* Tc2O3 (space group #167), nonmagnetic calculation: r²SCAN formation enthalpy -1.34 eV atom⁻¹
* RuSiO4 (space group #4): r²SCAN formation enthalpy -2.05 eV atom⁻¹